DFT results

vdW-DF3-opt1 gives Au2Cs3I (Immm, No. 71) (lattice fixed to that of Cs3Au2Br) (remark: without LO-TO splitting) a highest phonon wavenumber at q = 0 (without LO–TO splitting) of 112 cm⁻¹.

DFT-r2SCAN predicts that Pb2SSe (I4_1/amd, No. 141) (1 GPa) has a lowest zone-center optical phonon frequency (negative if imaginary) of 14.73 cm⁻¹.

DFT-HSE06 gives In2B2As3Sb (Cm, No. 8) a calculated VBM–CBM gap of 0.00 eV.

DFT-HSE06 predicts that CuCdOS (P4/nmm, No. 129) (-1.5% isotropic strain within the (100) plane) (remark: without LO-TO splitting) has a highest phonon wavenumber at q = 0 (without LO–TO splitting) of 641 cm⁻¹.

DFT-PBEsol gives Pb6S2TeSe3 (Amm2, No. 38) (remark: doubtful: the gap is so narrow that the bands may be crossed or inverted) a calculated VBM–CBM gap of 0.09 eV.

vdW-DF3-opt2 gives Pb2SnSTe2 (P3m1) a formation enthalpy of -0.44 eV atom⁻¹.

DFT-r2SCAN gives GaAgSc2 (P4/mmm, No. 123) an atomic volume of 19.4 Å³/atom.

DFT-r2SCAN gives Sr2GeO4 (P2_1/m, No. 11) (4 GPa) (remark: without LO-TO splitting) a highest phonon wavenumber at q = 0 (without LO–TO splitting) of 768 cm⁻¹.

DFT-PBEsol predicts that Pb2ZnSSe2 (P-3m1) has a formation enthalpy of -0.48 eV atom⁻¹.

r²SCAN+rVV10 gives SnGe4O9 (C2, No. 5) a formation enthalpy of -1.75 eV atom⁻¹.

PET-OMat-S (machine-learned potential) predicts that LaNi2Ge (R-3m) has an atomic volume of 18.2 Å³/atom.

DFT-PBEsol gives NbTiSb (I4mm, No. 107) a directionally averaged resistivity–mean free path product of 14.60 10⁻¹⁶ Ω m², a bulk resistivity × MFP, basal plane of 16.31 10⁻¹⁶ Ω m², an out-of-plane (c-axis) ρλ product of 12.07 10⁻¹⁶ Ω m², a Hill-averaged Poisson ratio of 0.269, a longitudinal wave velocity of the polycrystalline aggregate of 5.696 km s⁻¹ and a speed of sound (shear waves, polycrystal) of 3.204 km s⁻¹.

LDA (VWN) predicts that AuEuGe (P-6m2, No. 187) has a magnetic moment of 2.27 μB per atom.

DFT-PBEsol predicts that Co3VSe4 (P-43m, No. 215) has a Hill-averaged Poisson ratio of 0.353, a longitudinal wave velocity of the polycrystalline aggregate of 3.738 km s⁻¹, a speed of sound (shear waves, polycrystal) of 1.781 km s⁻¹ and an elastic Debye temperature θ_D of 228.1 K.

PET-OMat-S (machine-learned potential) predicts that ULi3O4 (I4/mmm, No. 139) has a lowest zone-center optical phonon frequency (negative if imaginary) of 111.0 cm⁻¹.

PBEsol on HSE06 bands with spin–orbit coupling gives Sc3InN4 (Pmmm) (+2.4% biaxial strain in the (010) plane) a 300 K electron mobility averaged over x, y and z of 262.4 cm² V⁻¹ s⁻¹, an average electron mobility in the strained plane at room temperature of 349.0 cm² V⁻¹ s⁻¹, an out-of-plane electron mobility at room temperature under in-plane strain of 89.42 cm² V⁻¹ s⁻¹, a one-third of the trace of the hole mobility tensor at room temperature of 131.6 cm² V⁻¹ s⁻¹, an average μ_h in the strain plane at room temperature of 98.12 cm² V⁻¹ s⁻¹ and a μ_p normal to the strained plane at room temperature of 198.4 cm² V⁻¹ s⁻¹.

GLLB-SC predicts that delafossite AlCuO2 (R-3m, No. 166) (uniaxial strain ε = -1% along [0001]) has a calculated VBM–CBM gap of 3.47 eV.

DFT-PBEsol predicts that In4SnSb (P4/mmm) has a lowest zone-center optical phonon frequency (negative if imaginary) of 24.64 cm⁻¹.

DFT-r2SCAN gives Ni2Ag2CaSrSi4 (C222, No. 21) (remark: without LO-TO splitting) a highest phonon wavenumber at q = 0 (without LO–TO splitting) of 359 cm⁻¹.

DFT-r2SCAN gives Ta4CO (C2/m, No. 12) a lowest zone-center optical phonon frequency (negative if imaginary) of 16.82 cm⁻¹.

DFT-r2SCAN predicts that NiPtLa2B2N2 (P-4m2, No. 115) has a ρ of 8.786 g/cm3, a mean nearest-neighbour (NN) spacing of 1.922 Å, a lattice constant a of 3.746 Å, a c lattice constant of 7.827 Å and a ⟨d_NN⟩ (Pt site, 4-fold coordination) of 2.243 Å.

DFT-HSE06 predicts that Ca4NPTe (Cmcm, No. 63) (lattice fixed to that of Ca4NAsTe) has a calculated VBM–CBM gap of 1.58 eV.

DFT-PBEsol gives Sr5TeS3Se (Cm, No. 8) an atomic volume of 29.0 Å³/atom.

DFT-PBEsol gives In2Pt (Fm-3m, No. 225) (applied [110]–[001] shear of +1.5%) a lowest zone-center optical phonon frequency (negative if imaginary) of 136.8 cm⁻¹.